Computed values

## CoPdSn4 (space group P4/mmm)
DFT (PBEsol) results
near-Fermi-level density of states (DOS, window half-width ≈ 0.4 eV): 0.402 states/eV per atom

## AlNbW2 (space group Immm)
OFR2 results
near-Fermi-level density of states (DOS, window half-width ≈ 0.4 eV): 0.882 states/eV per atom

## Zr2Ti4NbN7 (space group R-3m), Sn substituting for Ti (site 2 of 2), 25% Sn
DFT (PBEsol) results
near-Fermi-level density of states (DOS, window half-width ≈ 0.4 eV): 0.325 states/eV per atom

## Ir3RhAl4 (space group I4/mmm), Pb substituting for Al, 1 in 16
r²SCAN+SOC results
near-Fermi-level density of states (DOS, window half-width ≈ 0.4 eV): 0.249 states/eV per atom